Formula, Symmetry, Case, Functional, Remark, Result
the gas-phase dissociative ionization e⁻ + TiOBr → TiO + Br⁺ + 2 e⁻, -, -, ωB97M-V//ωB97X-D3(BJ), not checked against measurements, thermochemical threshold Eth(0 K) 15.72 eV
amorphous InGaZnO4 (cooled at 3 K/ps), -, "interstitial H (charge 0; as H on metal; nearest metals Zn at 1.8 Å, Ga at 2.2 Å, Zn at 2.4 Å, Zn at 2.6 Å and Ga at 2.7 Å)", LAK on r2SCAN geometries, not checked against measurements; a learned potential made the glass; this form is never the stable one in HSE06, "rms EPR linewidth ΔB_rms (whole pattern, In, Ga and H hyperfine structure) 18.7 mT; standard deviation of the full EPR spectrum due to In, Ga and H hyperfine splittings excluding the largest-contributing nucleus 6.4 mT; unpaired-spin participation ratio relative to the cell size (about 170 atoms) 0.032"
zinc-blende gallium monoarsenide, -, "Cr-on-Ga substitution, N↑ − N↓ equivalent to 3 μB at q = 0 and 4 μB at q = -1", DD-r2SCAN, such values missed their lab check, "PL FWHM (0 K, electron capture, initial charge 0) 0.10 eV; PL FWHM (0 K, hole capture, initial charge -1) 0.11 eV"
metallic rhodium (Rh), "Fm-3m, no. 225", r2SCAN-optimized geometry, r2SCAN with spin–orbit coupling + Boltzmann transport with a constant relaxation time, the same calculation in r2SCAN missed its lab check on Hall coefficients for a constant mean free path, "ordinary Hall effect (OHE) coefficient at 295 K (weak field, negative for electrons) 0.447 ×10⁻¹⁰ m³/C"
hexagonal ZnO (P63mc) with F substituting for 2.78% of the O atoms (1.2×10²¹ cm⁻³), -, "periodic dopants in charge state q = 0, undoped lattice parameters from r2SCAN, w/o SOC", LAK on r2SCAN geometries, the same calculation in HSE06 missed its lab check, "Drude effective mass in the c direction of the dopant-free host with the same number of electrons in rigid bands 0.458 m0; m*_opt ⊥ c (undoped host, rigid bands, same n) 0.475 m0"
reaction MoF6* + SiCl3* → MoF5* + SiCl3F* on the Si-terminated tetragonal MoSi2(112) surface, -, -, rev-vdW-DF2, this method puts whole depositions too far uphill, ΔrE for separately adsorbed species 0.02 eV
M-phase (P21/c) ZrO2 (111) film with 5 layers of metal ions and vacuum on both sides, -, "double-sided NH3 adsorption, 3 per side per 49 Å² cell", PBEsol on r2SCAN+rVV10 geometries, not checked against measurements, "γ_surf (mean of both faces, relative to the crystal and free NH3 at 0 K) 0.32 J m⁻²; total energy referenced to the bulk monoclinic (P21/c) crystal and isolated NH3 molecules at T = 0 K 97.1 meV per cation; energy of adsorption on the initially bare film, per NH3 (negative when energetically favoured) -0.995 eV"
m-hafnium dioxide, -, "C-on-O substitution, minimum-energy configuration at every charge state", HSE, its two charges lie on unlike sites or axes; not checked against measurements, "(+/2−) charge transition level above the VBM 2.98 eV; pressure coefficient of the (+1/-2) charge transition level with respect to the valence band edge 11 meV/GPa; pressure dependence of the (+1/-2) level depth below EC, d(EC − ET)/dP -11 meV/GPa"
Al/Sc-terminated Al3Sc(111) with adsorbed cyclo-C(C)CCHCHCH, -, -, rev-vdW-DF2, -, shortest adsorbate-to-substrate C–Al bond distance 1.95 Å; shortest adsorbate-to-substrate C–Sc bond distance 2.19 Å; d_max(C-C) within the adsorbate 1.49 Å; C–H bond length in the adsorbate 1.09 Å
monoclinic gallia, -, "defect pair of a Mg-on-Ga substitution and a vacant O site, charge 0, spin 1/2, on the O site with 3 Ga at a mean 1.91 Å and the Ga site with 6 O at a mean 2.00 Å, about C1 symmetry, nucleus: Mg with 5 O at 1.96 to 2.11 Å, part of the defect, 3.45 Å from the atom with the most spin", r2SCAN on HSE06 geometries, this charge is never the stable one, magnesium-25 quadrupole coupling constant eQV_zz/h 12.9 MHz; atomic spin population (Voronoi partitioning) 0.052 electrons
"(0001)-oriented SiO2 in the α-quartz phase with an uncovered, siloxane-bridged surface", -, "reaction H2O → OH* + H* (dissociative adsorption), in-plane supercell area of 1.44 nm²", HSE06-D3(BJ)//r2SCAN+rVV10, one edge is a state of the slab's back, calculated initial band gap Eg of the thin slab with its surface states 7.71 eV; top of the slab's occupied states referenced to vacuum before the step -9.71 eV; lowest unoccupied eigenvalue of the slab prior to the step (E_vac = 0) -2.00 eV
"SiH3SiH2SiH2 on Si-terminated MnP-type RhSi(011), axes b < a < c", -, -, optB88-vdW//rev-vdW-DF2, the same calculation in rev-vdW-DF2 missed its lab check, formation energy w.r.t. SiH4(g) + H2(g) -1.54 eV